According to ωB97X-D3(BJ), the gas-phase abstraction ZrF4 + SiCl3 → ZrF3 + SiCl3F has a q_Zr (Hirshfeld, product 1) of 0.85 e, a Si-F distance (new bond, second product) of 1.58 Å, a MBO of the newly formed Si–F bond in product 2 of 1.18 and a charge on the silicon centre in the second product by Hirshfeld partitioning of 0.42 e.